Computed values

Compound & Symmetry & Case & Method & Remark & WF [eV] \\
\hline
Ru₂Co₃Al₅ & No. 123 & (110)-oriented surface, 8.2 Å thick & DFT (PBEsol) & - & 4.85 \\
Hf₅Fe₄Cu & No. 123 & (101)-oriented surface, 9.1 Å thick & DFT (PBEsol) & - & 3.99 \\
MgIrP & No. 14 & (010)-oriented surface, 10.3 Å thick & DFT (PBEsol) & - & 4.43 \\
ZrTaCoSi₂ & No. 119 & (100)-oriented surface, 3.8 Å thick & HSE06 hybrid DFT & doubtful & 3.83 \\